First-principles data

| Compound | Symmetry | System | Method | Remark | E_surf [J m-2] | experiment |
|---|---|---|---|---|---|---|
| Sn2GeSeTe2(010) | P2_1/m | t_film = 8.7 Å | PW91 | doubtful: it includes the strain energy of another functional's geometry | 0.25 | - |
| thortveitite (scandium pyrosilicate) | C2/m | (110) surface plane, t_film = 5.1 Å | WC | doubtful: it includes the strain energy of another functional's geometry | 1.16 | - |
| Ru2Si | Pnma | (100) surface, 5.2 Å film | r²SCAN | - | 2.52 | - |
| PtNi4(100) | C2/m | t_film = 10.8 Å | EAM (force field) | - | 2.28 | - |
| MgZnO2(11-20) | R3m | t_film = 9.7 Å | PET-OMat-S (machine-learned potential) | - | 1.12 | - |
| Pb3S2Se | P-3m1 | (10-10) surface, 11.0 Å film | PBEsol | - | 0.45 | - |
| Cs2HF | R-3m | (11-20) surface, 6.6 Å film | PBE | - | 0.22 | - |
| NiSi2 | P-3m1 | (11-20) surface, 4.3 Å film | MACE-MPA-0 (machine-learned potential) | - | 1.14 | - |
| zinc-blende indium monobismuthide(110) | - | t_film = 14.2 Å | PET-OMat-S (machine-learned potential) | - | 0.24 | - |
| AgAsO2(001) | C2 | t_film = 12.6 Å | PBE | doubtful: it includes the strain energy of another functional's geometry | 0.32 | - |
| Sn4GeSeTe4(11-20) | R3m | t_film = 8.7 Å | SevenNet-l3i5 (machine-learned potential) | - | 0.19 | - |
| TiGaSb(100) | Fdd2 | t_film = 5.3 Å | rev-vdW-DF2 | doubtful: it includes the strain energy of another functional's geometry | 0.88 | - |
| LiSbTe2 | P-421m | (100) surface, 7.3 Å film | r²SCAN | doubtful: it includes the strain energy of another functional's geometry | 0.21 | - |
| KCaCO3F | P-6m2 | (11-20) surface, 12.9 Å film | PBE | - | 0.42 | - |
| Cd2SSe | R-3m | (11-20) surface, 5.9 Å film | PET-OMat-S (machine-learned potential) | - | 0.58 | - |
| δ′-niobium(III) nitride(10-10) | - | t_film = 7.7 Å | PBEsol | - | 2.52 | - |
| Ca4SiGe(101) | P4/mmm | t_film = 12.3 Å | SevenNet-0+D3(BJ) (machine-learned potential) | - | 0.60 | - |
| ZrN (zirconium(III) nitride) | P6_3/mmc | (10-10) surface plane, t_film = 5.5 Å | MACE-MPA-0 (machine-learned potential) | - | 1.64 | - |
| ZrTiS4 | P21/m | (010) surface, 3.7 Å film | PBEsol | - | 0.37 | - |
| Mo5As4(110) | I4/m | t_film = 13.5 Å | PET-OMAD-S (machine-learned potential) | - | 1.05 | - |
| TaNbW3(110) | I4mm | t_film = 9.1 Å | MACE-MPA-0 (machine-learned potential) | - | 2.90 | - |
| Co3Fe2Ni(110) | Pmm2 | t_film = 6.0 Å | PET-OMat-S (machine-learned potential) | - | 2.10 | - |
| MnTiSb2(11-20) | P-3m1 | t_film = 8.0 Å | MACE-MPA-0 (machine-learned potential) | - | 0.98 | - |
| Fe (elemental iron) | Fm-3m | (110) surface plane, t_film = 7.2 Å | CHGNet 0.3.0 (machine-learned potential) | - | 1.78 | Fe (Im-3m): mean surface energy 2.1 J/m² (generally measured just below the melting point) |
| L12 Pt3Mn | Pm-3m | (111) surface, 6.8 Å film | PBE | - | 1.67 | - |
| bcc gold(001) | - | t_film = 11.6 Å | r²SCAN | doubtful: it includes the strain energy of another functional's geometry | 1.22 | Au (Fm-3m): mean surface energy 1.37 J/m² (in ultra high vacuum or helium) |
| MnRhP4 | P2/m | (110) surface, 4.8 Å film | MACE-MPA-0 (machine-learned potential) | - | 0.90 | - |
| Ni3Sn4(001) | C2/m | t_film = 5.0 Å | PBEsol | - | 1.02 | - |
| wurtzite CuCl | P63mc | (10-10) surface, 6.6 Å film | PET-MAD-S 1.6 (machine-learned potential) | - | 0.08 | - |
| MgSnN2 | P3m1 | (11-20) surface, 5.2 Å film | PBE | - | 1.33 | - |
| TiPtGe2(100) | Pmn2_1 | t_film = 3.7 Å | PET-MAD-S 1.6 (machine-learned potential) | - | 1.19 | - |
| ZrGa2(010) | Cmmm | t_film = 19.5 Å | PBE | - | 1.19 | - |